Simulation summary

the niobium vanadium oxide NbVO4 in I41md was studied in r2SCAN, where its largest atomic spin magnetic moment equals 1.724 μ_B. HgZnSTe in Pmm2 was studied in PBEsol, where its lattice parameter along the a axis equals 4.155 Å, its unit-cell parameter b equals 4.256 Å, its lattice constant c equals 5.981 Å, its calculated density equals 6.684 g cm⁻³, its mean nearest-neighbour distance equals 2.490 Å and its shortest center-to-vertex distance in the S coordination polyhedron equals 2.390 Å. Within PBE, Sn2SeTe3 in Imm2 (at the lattice parameters of Mo2SeTe3) is found to have a density of states within about 0.4 eV of the Fermi energy of 0.604 states/eV per atom. Within PBE0, Sc3InN4 in P4/mmm is found to have a calculated lowest direct bandgap of 2.075 eV. Within optB88-vdW, the tin rhenium selenide SnReSe4 in P-6m2 ([11-20]–[1-100] shear strain: +2.4%) is found to have a calculated energy band gap of 0.00 eV. Within AM05, hexagonal Fe2Ge is found to have a total magnetic moment per atom of 1.15 Bohr magnetons per atom. Ru2Pt2GeSi3 in Pm (+1.5% equibiaxial strain in (001)) was studied in r2SCAN, where its maximum first-shell bond length around silicon equals 2.810 Å and its (001) out-of-plane strain equals -1.237 %. Within revTPSS, HfZrN2 in P4/mmm is found to have a volume per atom of 11.8 Å³ per atom.